Simulation summary

transition-state theory on rev-vdW-DF2//r2SCAN+rVV10 run on bare Ru(0001), reaction Ru(EtCp)2 → C14H17Ru* + H* (by C-H scission; Ru(EtCp)2 = bis(ethylcyclopentadienyl)ruthenium) at a full inhibitor layer of HCOOH (bound by HCOOH → CHO2* + ½ H2; 7.6 per nm²), less one molecule per cell,, 1.57 nm² cell, gas at 10 Pa (remark: not checked against measurements; an unconfirmed saddle; assumes that the H is carried off; with estimated vibrations) finished: log10 of the net turnover frequency in s⁻¹ at 150 °C, neglecting competing reactions = -8.3, log10 of the net turnover frequency in s⁻¹ at 250 °C, neglecting competing reactions = -7.1, log10 of the net turnover frequency in s⁻¹ at 350 °C, neglecting competing reactions = -6.2
transition-state theory on optB88-vdW//r2SCAN+rVV10 run on clean Cu(111) surface, reaction HfCp(NMe2)3 → Hf(C5H5)(NMe2)2* + NMe2* (HfCp(NMe2)3 = (cyclopentadienyl)tris(dimethylamido)hafnium) at a full inhibitor layer of pivalic acid (bound by tBuCOOH → C5H9O2* + ½ H2; 3.4 per nm²), in-plane cell area 1.48 nm², pressure of the gas 10 Pa (remark: not checked against measurements; a structure isn't fully relaxed; from a constrained structure, not a true saddle; the final products' energy is unknown; the inhibitors move aside, over an unknown barrier; with estimated vibrations) finished: log10 of the net turnover frequency in s⁻¹ at 150 °C, neglecting competing reactions = -40.1, log10 of the net turnover frequency in s⁻¹ at 250 °C, neglecting competing reactions = -33.5, log10 of the net turnover frequency in s⁻¹ at 350 °C, neglecting competing reactions = -29.0
transition-state theory on r2SCAN+rVV10 run on a-SiO2 (4.1 OH/nm²), reaction O-[C3H9Si]* + SiH(NMe2)3 → O-SiH(NMe2)2* + [C3H9Si]NMe2 (SiH(NMe2)3 = tris(dimethylamino)silane) at a full inhibitor layer of (dimethylamino)trimethylsilane (bound by SiMe3(NMe2) + H* → SiC3H9* + C2H7N; 2.8 per nm²), less one molecule per cell,, in-plane cell area 1.45 nm², pressure of the gas 10 Pa (remark: not checked against measurements; one patch of a glass that a learned potential made; the slab has a lower form; with estimated vibrations) finished: log10 of the net turnover frequency in s⁻¹ at 150 °C, neglecting competing reactions = -24.0, log10 of the net turnover frequency in s⁻¹ at 250 °C, neglecting competing reactions = -20.0, log10 of the net turnover frequency in s⁻¹ at 350 °C, neglecting competing reactions = -17.2
transition-state theory on optB88-vdW//r2SCAN+rVV10 run on clean W(110) surface, reaction C2H5O* + H2O → EtOH + OH* at a full inhibitor layer of ethanol (bound by EtOH → C2H5O* + ½ H2; 6.7 per nm²), in-plane cell area 1.48 nm², pressure of the gas 10 Pa (remark: r2SCAN+rVV10 missed its lab check on layers' densities and losses; includes a rearrangement of the surface; the loss may only thin the layer) finished: log10 of the net turnover frequency in s⁻¹ at 150 °C, neglecting competing reactions = 4.4, log10 of the net turnover frequency in s⁻¹ at 250 °C, neglecting competing reactions = 3.7, log10 of the net turnover frequency in s⁻¹ at 350 °C, neglecting competing reactions = 3.2, log10 of the net turnover frequency in s⁻¹ at 450 °C, neglecting competing reactions = 2.8
transition-state theory on rev-vdW-DF2//r2SCAN+rVV10 run on bare TiN(100), reaction Ru(EtCp)(dmpd) → Ru(dmpd)* + EtCp* (Ru(EtCp)(dmpd) = (2,4-dimethylpentadienyl)(ethylcyclopentadienyl)ruthenium) at a full inhibitor layer of pyridine (bound by pyridine → C5H4N* + ½ H2; 4.5 per nm²), 1.78 nm² cell, gas at 10 Pa (remark: not checked against measurements; from a constrained structure, not a true saddle; the final products' energy is unknown; with estimated vibrations) finished: log10 of the net turnover frequency in s⁻¹ at 150 °C, neglecting competing reactions = -89.1, log10 of the net turnover frequency in s⁻¹ at 250 °C, neglecting competing reactions = -72.3, log10 of the net turnover frequency in s⁻¹ at 350 °C, neglecting competing reactions = -60.9
transition-state theory on r2SCAN+rVV10 run on amorphous Si3N4 with surface densities of 4.3 NH2 and 4.3 NH per nm², reaction N-H* + MoO2Cl2 → N-MoO2Cl* + HCl at a full inhibitor layer of acetylacetone (enol) (bound by Hacac + NH2* → C5H7O2* + NH3; 3.4 per nm²), in-plane cell area 1.16 nm², pressure of the gas 10 Pa (remark: not checked against measurements; from a constrained structure, not a true saddle; its edge-sharing tetrahedra may be unusually reactive; one patch of a glass that a learned potential made; the final products' energy is unknown; the slab has a lower form; with estimated vibrations) finished: log10 of the net turnover frequency in s⁻¹ at 250 °C, neglecting competing reactions = -28.6, log10 of the net turnover frequency in s⁻¹ at 400 °C, neglecting competing reactions = -22.3, log10 of the net turnover frequency in s⁻¹ at 550 °C, neglecting competing reactions = -18.2
transition-state theory on HSE06-D3(BJ)//r2SCAN+rVV10 run on a-HfO2 (6.7 OH/nm²), reaction O-[C3H9Si]* + MoCl5 → O-MoCl4* + [C3H9Si]Cl at a full inhibitor layer of (dimethylamino)trimethylsilane (bound by SiMe3(NMe2) + H* → SiC3H9* + C2H7N; 2.5 per nm²), in-plane cell area 1.19 nm², pressure of the gas 10 Pa (remark: not checked against measurements; an unconfirmed saddle; one patch of a glass that a learned potential made; other bonds change too; with estimated vibrations) finished: log10 of the net turnover frequency in s⁻¹ at 250 °C, neglecting competing reactions = -7.1, log10 of the net turnover frequency in s⁻¹ at 400 °C, neglecting competing reactions = -5.9, log10 of the net turnover frequency in s⁻¹ at 550 °C, neglecting competing reactions = -5.2
transition-state theory on rev-vdW-DF2//r2SCAN+rVV10 run on SiC (4H polytype, (0001) surface, one H bound to each top Si), reaction Si-H* + MoO2Cl2 → Si-MoO2Cl* + HCl, in-plane cell area 0.98 nm², pressure of the gas 10 Pa (remark: this method missed its lab check on sticking probabilities; a lower path may exist; on the hexagonally stacked one of this polytype's two terraces; with estimated vibrations) finished: log10 of the net turnover frequency in s⁻¹ at 150 °C, neglecting competing reactions = -28.8, log10 of the net turnover frequency in s⁻¹ at 250 °C, neglecting competing reactions = -23.4, log10 of the net turnover frequency in s⁻¹ at 350 °C, neglecting competing reactions = -19.7, log10 of the net turnover frequency in s⁻¹ at 450 °C, neglecting competing reactions = -17.1